Computed values

At the r2SCAN+rVV10 level, WZ-ZnO(10-10) (clean surface + 11.9 H_ads per nm²) (A = 1.34 nm² per surface cell) (remark: from a provisional projection) shows an ICOHP_avg,before of retained O–Zn back bonds for surface O that ends up bonded to 1 added H of -2.56 eV and a final-state average ICOHP of the unbroken back bonds to Zn of surface O atoms having 1 added H neighbours of -1.61 eV.